{"formula": "amorphous Ga2O3", "case": "O atom (bonded to 3 Ga; 2.73 Å from the defect) at interstitial H (charge +1; as a hydroxyl; nearest metals Ga at 2.4 Å, Ga at 2.4 Å, Ga at 2.5 Å, Ga at 2.5 Å and Ga at 2.6 Å)", "xc": "DFT (r2SCAN)", "remark": "such values missed their lab check; a learned potential made the glass", "¹⁷O quadrupolar coupling constant C_Q [MHz]": 5.34, "asymmetry η_Q of the quadrupole coupling tensor": 0.64}
{"formula": "amorphous gallium zinc oxide with an atomic Ga:Zn ratio of 2:1", "case": "O atom (bonded to 2 Ga and 1 Zn; 2.79 Å from the defect) at an O vacancy holding one H (charge -1; as H on metal; the missing O was bonded to 2 Ga and 2 Zn; nearest metals Ga at 1.6 Å, Ga at 2.1 Å, Zn at 2.4 Å, Zn at 3.3 Å and Zn at 3.4 Å)", "xc": "LAK on r²SCAN geometries", "remark": "such values missed their lab check; a learned potential made the glass; metals trap two of the electrons; includes a lasting rearrangement of the glass", "¹⁷O quadrupolar coupling constant C_Q [MHz]": 4.63}
{"formula": "amorphous In-Ga oxide (In:Ga = 1:5)", "case": "O atom (bonded to 4 Ga at 1.87 to 2.18 Å), defect-free, quenched sample 8", "xc": "r²SCAN with semicore states", "remark": "such values missed their lab check; a learned potential made the glass", "¹⁷O quadrupolar coupling constant C_Q [MHz]": -2.61}
{"formula": "amorphous In-Ga-Zn oxide (In:Ga:Zn = 2:3:1)", "case": "O atom (bonded to 2 In, 1 Ga and 1 Zn at 1.87 to 2.24 Å), defect-free, quenched sample 7", "xc": "LAK on r²SCAN geometries", "remark": "such values missed their lab check; a learned potential made the glass", "¹⁷O quadrupolar coupling constant C_Q [MHz]": 3.85}
{"formula": "amorphous 1:2:1 indium-gallium-zinc oxide", "case": "O atom (bonded to 3 In and 1 Ga; to 2 In and 1 Ga without the defect; 2.67 Å from the defect) at an O vacancy with one H 3.9 Å away (charge -1; as H on metal; the missing O was bonded to 1 In and 2 Ga; the metals nearest to the vacant site are In at 1.4 Å, Ga at 1.7 Å, Zn at 2.2 Å, Ga at 2.8 Å and Zn at 3.6 Å)", "xc": "HSE06 on r²SCAN geometries", "remark": "such values missed their lab check; a learned potential made the glass; metals trap two of the electrons, and in HSE06 such forms are almost never as stable as charge +1; the sign means little, as η is near 1", "¹⁷O quadrupolar coupling constant C_Q [MHz]": 2.26}
{"formula": "amorphous In-Ga-Zn oxide (In:Ga:Zn = 1:4:1)", "case": "O atom (bonded to 2 Ga and 1 Zn; 3.22 Å from the defect) at interstitial H (charge +1; as a hydroxyl; nearest metals Zn at 2.4 Å, Ga at 2.5 Å, Ga at 2.5 Å, In at 2.7 Å and In at 2.8 Å)", "xc": "DFT (r2SCAN)", "remark": "such values missed their lab check; a learned potential made the glass", "¹⁷O quadrupolar coupling constant C_Q [MHz]": 5.55, "asymmetry η_Q of the quadrupole coupling tensor": 0.24}
{"formula": "amorphous gallium zinc oxide with an atomic Ga:Zn ratio of 5:1", "case": "O atom (bonded to 2 Ga and 1 Zn; 3.31 Å from the defect) at an O vacancy holding one H (charge +1; as H on metal; the missing O was bonded to 3 Ga; nearest metals Ga at 1.8 Å, Ga at 1.8 Å, Ga at 2.0 Å, Zn at 2.9 Å and Ga at 3.0 Å)", "xc": "HSE06 on r²SCAN geometries", "remark": "such values missed their lab check; a learned potential made the glass", "¹⁷O quadrupolar coupling constant C_Q [MHz]": 4.73}
{"formula": "amorphous 4:1:1 indium-gallium-zinc oxide", "case": "O atom (bonded to 3 In; 3.64 Å from the defect) at an O vacancy holding one H (charge -1; as H on metal; the missing O was bonded to 4 In; nearest metals In at 1.8 Å, In at 2.1 Å, In at 2.5 Å, In at 2.5 Å and Ga at 3.4 Å)", "xc": "HSE06 on r²SCAN geometries", "remark": "such values missed their lab check; a learned potential made the glass; it may ionize in a larger cell; metals trap two of the electrons, and in HSE06 such forms are almost never as stable as charge +1; the sign means little, as η is near 1", "¹⁷O quadrupolar coupling constant C_Q [MHz]": 3.18}
{"formula": "amorphous 10:1:1 indium-gallium-zinc oxide", "case": "O atom (bonded to 2 In and 1 Ga; 3.41 Å from the defect) at an O vacancy holding one H (charge +1; as H on metal; the missing O was bonded to 4 In; nearest metals In at 2.0 Å, In at 2.5 Å, In at 2.6 Å, In at 3.4 Å and In at 4.2 Å)", "xc": "LAK on r²SCAN geometries", "remark": "such values missed their lab check; a learned potential made the glass", "¹⁷O quadrupolar coupling constant C_Q [MHz]": 4.67}
{"formula": "a-InGaZnO4 cooled at a rate of 270 × 10¹² K/s", "case": "O atom (bonded to 2 Ga and 2 Zn; 3.54 Å from the defect) at an O vacancy with one H 3.0 Å away (charge -1; as H on metal; the missing O was bonded to 1 In, 1 Ga and 1 Zn; the metals nearest to the vacant site are Zn at 1.6 Å, In at 2.0 Å, Ga at 2.5 Å, Zn at 3.1 Å and Zn at 3.5 Å)", "xc": "LAK on r²SCAN geometries", "remark": "such values missed their lab check; a learned potential made the glass; it may ionize in a larger cell; metals trap two of the electrons, and in HSE06 such forms are almost never as stable as charge +1; includes a lasting rearrangement of the glass", "¹⁷O quadrupolar coupling constant C_Q [MHz]": -2.34}
{"formula": "amorphous 1:3:2 indium-gallium-zinc oxide", "case": "O atom (bonded to 1 In and 2 Ga; 2.91 Å from the defect) at an O vacancy with one H 3.9 Å away (charge -1; as H on metal; the missing O was bonded to 1 Ga and 3 Zn; the metals nearest to the vacant site are Ga at 1.6 Å, Zn at 1.6 Å, Ga at 2.0 Å, Ga at 3.2 Å and Ga at 3.3 Å)", "xc": "HSE06 on r²SCAN geometries", "remark": "such values missed their lab check; a learned potential made the glass; it may ionize in a larger cell; metals trap two of the electrons, and in HSE06 such forms are almost never as stable as charge +1; the sign means little, as η is near 1", "¹⁷O quadrupolar coupling constant C_Q [MHz]": 4.65}
{"formula": "amorphous indium gallium oxide with an atomic In:Ga ratio of 2:1", "case": "O atom (bonded to 2 In and 1 Ga at 1.89 to 2.18 Å), quenched structure 7, no defects", "xc": "LAK on r²SCAN geometries", "remark": "such values missed their lab check; a learned potential made the glass", "¹⁷O quadrupolar coupling constant C_Q [MHz]": 3.16}
{"formula": "amorphous gallium zinc oxide with an atomic Ga:Zn ratio of 1:2", "case": "O atom (bonded to 3 Zn; 3.68 Å from the defect) at interstitial H (charge +1; as a hydroxyl; nearest metals Zn at 2.3 Å, Zn at 2.4 Å, Ga at 2.5 Å, Zn at 2.8 Å and Zn at 3.0 Å)", "xc": "DFT (r2SCAN)", "remark": "such values missed their lab check; a learned potential made the glass", "¹⁷O quadrupolar coupling constant C_Q [MHz]": 5.01, "asymmetry η_Q of the quadrupole coupling tensor": 0.71}
{"formula": "amorphous In-Ga-Zn oxide (In:Ga:Zn = 1:1:2)", "case": "O atom (bonded to 1 In, 1 Ga and 1 Zn; 3.04 Å from the defect) at interstitial H (charge -1; as H on metal; nearest metals Zn at 1.7 Å, In at 2.0 Å, In at 2.8 Å, Zn at 3.1 Å and Ga at 3.4 Å)", "xc": "HSE06 on r²SCAN geometries", "remark": "such values missed their lab check; a learned potential made the glass; usually not the lowest form at this charge", "¹⁷O quadrupolar coupling constant C_Q [MHz]": 4.59}
{"formula": "amorphous 2:1:3 indium-gallium-zinc oxide", "case": "O atom (bonded to 1 In and 4 Zn at 1.97 to 2.31 Å), quenched structure 3, no defects", "xc": "r²SCAN with semicore states", "remark": "such values missed their lab check; a learned potential made the glass", "¹⁷O quadrupolar coupling constant C_Q [MHz]": -1.73}
{"formula": "amorphous indium zinc oxide with an atomic In:Zn ratio of 5:1", "case": "O atom (bonded to 2 In and 2 Zn; 2.90 Å from the defect) at an O vacancy (charge +2; the missing O was bonded to 1 In and 2 Zn; nearest metals In at 2.2 Å, Zn at 2.3 Å, Zn at 2.5 Å, In at 3.2 Å and In at 3.7 Å)", "xc": "LAK on r²SCAN geometries", "remark": "such values missed their lab check; a learned potential made the glass", "¹⁷O quadrupolar coupling constant C_Q [MHz]": 2.62}